Computed values

## amorphous TiO$_2$ with 4.1 OH per 100 Å² of surface, tris(acetylacetonato)ruthenium adsorbed, in-plane cell area 1.46 nm²
optB88-vdW//r2SCAN+rVV10 results
remark: not checked against measurements; a lower, reacted state exists; one patch of a glass that a learned potential made
adsorption energy for molecular (undissociated) adsorption, negative if favourable: -1.69 eV

## amorphous Al$_2$O$_3$ with 7.2 OH per 100 Å² of surface, tricarbonyl(cycloheptatriene)molybdenum adsorbed on a full inhibitor layer of (dimethylamino)trimethylsilane (bound by SiMe3(NMe2) + H* → SiC3H9* + C2H7N; 2.7 per nm²), less one molecule per cell,, in-plane cell area 1.11 nm²
optB88-vdW//r2SCAN+rVV10 results
remark: not checked against measurements; one patch of a glass that a learned potential made; the slab has a lower form
adsorption energy for molecular (undissociated) adsorption, negative if favourable: -1.19 eV

## Cu2O(100) with 5.6 bridging OH per nm² (a model of copper's native oxide), MoCl5 adsorbed on a full inhibitor layer of butylphosphonic acid (bound by BuPO3H2 + OH* → PC4H10O3* + H2O; 5.6 per nm²), less one molecule per cell,, 1.43 nm² cell
rev-vdW-DF2//r2SCAN+rVV10 results
remark: not checked against measurements; its electronic state is in doubt; the adsorbed precursor is ionized, so this holds only at about one per cell; the reference layer relaxed to a lower form
adsorption energy for molecular (undissociated) adsorption, negative if favourable: -0.94 eV

## clean tungsten (110) surface, tetrakis(dimethylamido)hafnium adsorbed on a full inhibitor layer of 1-hexyne (bound by BuCCH → C6H9* + ½ H2; 5.4 per nm²), in-plane cell area 1.48 nm²
optB88-vdW//r2SCAN+rVV10 results
remark: not checked against measurements
adsorption energy for molecular (undissociated) adsorption, negative if favourable: -0.85 eV

## clean ruthenium (0001) surface, tetrakis(tert-butoxo)hafnium adsorbed on a full inhibitor layer of pyridine (bound by pyridine → pyridine*; 2.5 per nm²), less one molecule per cell,, in-plane cell area 1.57 nm²
optB88-vdW//r2SCAN+rVV10 results
remark: not checked against measurements
adsorption energy for molecular (undissociated) adsorption, negative if favourable: -1.23 eV

## clean copper (111) surface, bis(cyclopentadienyl)cobalt adsorbed on a full inhibitor layer of acetylacetone (enol) (bound by Hacac → C5H7O2* + ½ H2; 2.7 per nm²), in-plane cell area 1.48 nm²
optB88-vdW//r2SCAN+rVV10 results
remark: not checked against measurements; the inhibitors move aside, over an unknown barrier
adsorption energy for molecular (undissociated) adsorption, negative if favourable: -0.91 eV

## NH$_2$/NH-terminated amorphous Si$_3$N$_4$ (4.3 NH$_2$/nm², 4.3 NH/nm²), bis(cyclopentadienyl)dihydridomolybdenum adsorbed on a full inhibitor layer of acetylacetone (enol) (bound by Hacac + NH2* → C5H7O2* + NH3; 3.4 per nm²), less one molecule per cell,, in-plane cell area 1.16 nm²
r2SCAN+rVV10 results
remark: not checked against measurements; one patch of a glass that a learned potential made; the slab has a lower form
adsorption energy for molecular (undissociated) adsorption, negative if favourable: -0.75 eV

## bare Mo(110), H2 adsorbed on a full inhibitor layer of aniline (bound by aniline → C6H6N* + ½ H2; 2.6 per nm²), 1.54 nm² cell
RPBE//r2SCAN+rVV10 results
remark: r2SCAN+rVV10 missed its lab check on layers' densities and losses
adsorption energy for molecular (undissociated) adsorption, negative if favourable: 0.02 eV